First-principles data

H-covered Si(001)-2×1, strained by −1.5% in its plane, reaction H* + H* → H2(g) (recombinative desorption; both atoms leave one Si atom) with both atoms from the first of two neighbouring top atoms that aren't dimerised (SiH-H and SiH-H), 2.29 nm² cell
functional: r2SCAN+rVV10
H-H distance at the transition state (a bond that the reaction forms): 0.76 Å
Si-H distance at the transition state (a bond that the reaction breaks, shorter of two): 2.31 Å
Si-H distance at the transition state (a bond that the reaction breaks, longer of two): 2.65 Å
lower bound on the transition state's imaginary frequency: 165 cm-1

gaseous Al(iPr)2, name: diisopropylaluminium
functional: B2GP-PLYP-D3(BJ)//ωB97X-D3(BJ)
adiabatic ionization energy: 5.89 eV

oxygen at a Σ13 (510)[001] symmetrical tilt grain boundary in body-centered cubic molybdenum, interstitial site, solute coverage 3.95 atoms/nm²
functional: r2SCAN + Landauer transport
remark: this method missed its lab check on pure metals' clean boundaries; the solute changed the boundary's structure; may not be converged
specific resistance added to the clean boundary's: 0.443 fΩ m²
specific resistance: 1.03 fΩ m²
mean electron reflection probability: 56.0 %
Landauer conductance per area: 0.5434 ×10¹⁵ S/m²

free-standing (-101) slab of monoclinic (P21/c) HfO2 with 8 cation layers, double-sided H2O adsorption, 2 per side per 35 Å² cell
functional: PBEsol on r2SCAN+rVV10 geometries
remark: not checked against measurements
energy relative to the bulk monoclinic (P21/c) phase and free H2O at 0 K: 19.4 meV per cation

Si27C18O45H54 supercell representing low-k OSG (SiCOH) with 2 terminal methyls per 3 Si, one CH4 molecule, most stable site in a single supercell, center 2.68 Å from the nearest unperturbed host atom, shortest guest–host distance d(H–H) = 2.36 Å
functional: rev-vdW-DF2 on r2SCAN+rVV10 geometries
remark: not checked against measurements; the glass is a bond-switching model
solution energy (from the free gas, negative if bound): -0.24 eV

hydroxylated (001) face of monoclinic-phase ZrO2 bearing 7.5 bridging OH groups per square nanometer, surface O atom (bonded to H and 2 Zr; donating an H bond to O; 0.7 Å below the surface's top heavy atom; one of 4 alike)
functional: PBEsol ΔSCF on r2SCAN+rVV10 geometries
remark: its lab check passed, but had no case like this
core-level O 1s binding energy (from the vacuum level, calibrated to one measured line): 536.39 eV
core-level O 1s binding-energy shift (relative to the substrate's own line): 1.26 eV

amorphous indium-gallium oxide (3:1 In:Ga), O atom (bonded to 4 In; 2.97 Å from the defect) at an O vacancy (charge 0; the missing O was bonded to 1 In and 2 Ga; nearest metals Ga at 2.0 Å, In at 2.0 Å, Ga at 2.7 Å, Ga at 3.2 Å and In at 3.5 Å)
functional: DFT (r2SCAN)
remark: not checked against measurements; a learned potential made the glass; with the core hole its sign may differ
initial-state O 1s binding-energy shift (relative to its element's mean in the defect-free film): 0.04 eV
initial-state O 1s binding-energy shift (relative to the same atom without the defect): 0.13 eV

wurtzite gallium nitride, Ga vacancy defect adjacent to a Si-for-Ga substitution, charge +1, spin 3/2, about C1 symmetry, nucleus: Ga with 4 N at 1.93 to 1.94 Å, 1.93 Å from the atom with the most spin
functional: PBEsol on HSE06 geometries
remark: a state with opposed spins is lower; the ground state is unsure
quadrupole coupling eQVzz/h of ⁶⁹Ga: 9.57 MHz
net spin on the atom (in its Voronoi cell): 0.000 electrons